Simulation summary

compound & space group & system & functional & remark & result \\
\hline
GaInN$_2$ & I$\bar{4}$2d, #122 & N-on-Ga antisite defect & r2SCAN with HSE06 band edges & - & unpaired electrons (charge +2) 0.00; unpaired electrons (charge +1) 1 \\
B$_2$CaO$_6$Sr$_2$(11$\bar{2}$) surface & C2/m, #12 & outermost layer O, subsurface SrO & r²SCAN & - & tensile surface stress averaged over directions 0.0 N/m \\
zincblende indium arsenide & F$\bar{4}$3m, #216 & H interstitial defect & r2SCAN+rVV10 with HSE06 band edges & - & transition level above valence band (+1/0) 0.42 eV; transition level below conduction band (+1/0) 0.00 eV \\
Li$_2$MgSi & P$\bar{4}$3m, #215 & Si self-interstitial & r2SCAN with HSE06 band edges & further charges may be stable & unpaired electrons (charge +1) 1; unpaired electrons (charge 0) 0.00 \\